Simulation summary

amorphous In-Zn-O with In:Zn = 1:2, O atom (bonded to 1 In and 3 Zn; 3.03 Å from the defect) at an O vacancy (charge +2; the missing O was bonded to 2 In and 2 Zn; nearest metals In at 2.4 Å, In at 2.4 Å, Zn at 2.5 Å, Zn at 2.5 Å and Zn at 2.8 Å) by LAK on r2SCAN geometries (remark: such values missed their lab check; a learned potential made the glass; includes a lasting rearrangement of the glass) => quadrupole coupling C_Q of ¹⁷O 1.26 MHz
β-gallium oxide, interstitial As, +5 charge state, 1 × 10²⁰ defects per cm³, excluding phonon scattering by free carriers by r2SCAN + T-matrix and Boltzmann transport (remark: this method missed its lab check on dopants that give free carriers; the defect's scattering is probably a little low; the longest shear waves are probably too slow) => mean phonon-defect scattering rate (1 THz) 2.4 ns⁻¹
a-In–Ga–Zn–O with cation ratio In:Ga:Zn = 4:1:1, O atom (bonded to 3 In and 1 Ga at 1.88 to 2.47 Å), quenched sample no. 5, free of defects by r2SCAN with semicore states (remark: such values missed their lab check; a learned potential made the glass) => quadrupole coupling C_Q of ¹⁷O 2.52 MHz
one H atom captured in an O vacancy in a-AlSnZnO_x (Al:Sn:Zn = 1:2:4), averaged over sites, Fermi level at E_C, chemical potentials from ½O₂ and ½H₂ by hybrid DFT (HSE06) (remark: a learned potential made the glass; not checked against measurements; some of its traps are shallow in r2SCAN, and may ionise in a larger cell; at some sites another trap is over 1 eV lower) => formation energy (charge -1) 3.80 eV
adsorbed CCOH → adsorbed CCO + adsorbed H on η2-CuAl(001) with Al/Cu termination, lattice axes labelled so that b < c < a by RPBE//rev-vdW-DF2 => activation barrier from the adsorbed reactant 0.78 eV
α-cristobalite SiO₂(101) with a single-silanol density of 4.9 nm⁻², band of the antisymmetric C-H stretch of CH3 bonded to N (the lower in wavenumber of 2 such; 7 modes per cell) at the reacting site after the step O-H* + Mo(NMe2)4 → O-Mo(NMe2)3* + HNMe2, cell covering 1.6 square nanometres by DFT (PBEsol) (remark: not checked against measurements; the product may have lower forms) => infrared intensity (per cell, field normal to the surface) 49 km/mol
an O vacancy with added 2 F near the interface of monoclinic HfO2(001) on amorphous SiO2, 2.5 Å into the monoclinic HfO2 from interface 1 by HISS (remark: one site in one model; the same calculation in HSE06 missed its lab check) => transition level above valence band of monoclinic HfO2 (+1/0) 1.67 eV
adsorbed CH₃CCH₂ on Hf/N-terminated HfN(100) by rev-vdW-DF2 => shortest bond from adsorbate C to surface Hf 2.37 Å, longest C-H bond length within the adsorbate 1.11 Å, longest C-C bond length within the adsorbate 1.51 Å